Simulation summary

formula & system & method & remark & result \\
\hline
a-In–Ga–Zn–O with cation ratio In:Ga:Zn = 3:2:1 & Ga atom (neighbours O at 1.80, 1.85, 1.87 and 1.93 Å; nearest metal In at 3.11 Å; 2.45 Å from the defect) at interstitial H (charge +1; as a hydroxyl; nearest metals Ga at 2.4 Å, Zn at 2.7 Å, In at 2.7 Å, Ga at 2.8 Å and In at 3.2 Å) & LAK on r2SCAN geometries & such values missed their lab check; a learned potential made the glass & C_Q(⁷¹Ga) -21.6 MHz; quadrupole asymmetry parameter η 0.77 \\
amorphous In-Ga-O with In:Ga = 1:5 & Ga atom (with a share of the trapped electrons; neighbours O at 1.90, 1.96 and 1.96 Å; nearest metal Ga at 2.48 Å; 2.41 Å from the defect) at interstitial H (charge -1; as a hydroxyl; nearest metals Ga at 2.4 Å, Ga at 2.5 Å, In at 2.6 Å, Ga at 3.0 Å and Ga at 3.1 Å) & LAK on r2SCAN geometries & such values missed their lab check; a learned potential made the glass; metals trap two of the electrons, and in HSE06 such forms are almost never as stable as charge +1 & C_Q(⁷¹Ga) -30.3 MHz; quadrupole asymmetry parameter η 0.42 \\
non-crystalline Ga$_{2}$O$_{3}$ & Ga atom (bonded to 5 O; 2.81 Å from the defect) at interstitial H (charge -1; as H on metal; nearest metals Ga at 1.7 Å, Ga at 1.9 Å, Ga at 2.8 Å, Ga at 3.2 Å and Ga at 3.3 Å) & DFT (r2SCAN) & such values missed their lab check; a learned potential made the glass; usually not the lowest form at this charge & C_Q(⁷¹Ga) 19.2 MHz; quadrupole asymmetry parameter η 0.29 \\
a-In–Ga–Zn–O with cation ratio In:Ga:Zn = 1:4:1 & Ga atom (bonded to 5 O; 3.50 Å from the defect) at an O vacancy holding one H (charge +1; as H on metal; the missing O was bonded to 1 In, 2 Ga and 1 Zn; nearest metals Ga at 1.8 Å, Zn at 2.1 Å, Ga at 2.3 Å, In at 2.4 Å and Ga at 3.5 Å) & LAK on r2SCAN geometries & such values missed their lab check; a learned potential made the glass & C_Q(⁷¹Ga) 23.7 MHz \\